Calculated properties

crystal & space group & system & functional & calculated largest energy gap near the Fermi level [eV] & calculated HOMO-LUMO gap [eV] \\
\hline
monoclinic Bi$_{3}$SbTe$_{6}$ & #8 & neutral Te vacancy (site 5 of 6), periodic cell with 30 atoms & HSE06@PBE & 0.387 & 0.387 \\